Calculated properties

At the HISS level, S on O's site next to interstitial H in monoclinic HfO2 (P21/c) (on the O site with 3 Hf neighbours at a mean 2.08 Å, net spin 1 μB at charge 0 and 0 μB at charge -1) (remark: one charge is never the lowest (negative U); the host also self-traps holes; such values missed their lab check) shows a full width at half maximum of the emission band at 0 K for hole capture at charge -1 of 0.51 eV.

At the DD-r2SCAN level, a complex of a Si-on-C antisite defect and interstitial H in 4H-silicon carbide (hexagonal C site, spin moment 1 μB in charge state 0 and 0 μB in charge state -1, metastable in charge state -1) (remark: one charge is never the lowest (negative U); such values missed their lab check) shows an emission linewidth at 0 K for electron capture by the 0 charge state of 0.50 eV and a full width at half maximum of the emission band at 0 K for hole capture at charge -1 of 0.49 eV.

At the r²SCAN level, a complex of substitutional Se and interstitial Cl in silicon (overall spin moment 0 μB when the defect charge is +1, 1 μB when it is 0) (remark: it has rearranged away from the named sites; depends on the cell's size; such values missed their lab check) shows a full width at half maximum of the emission band at 0 K for hole capture at charge 0 of 0.05 eV.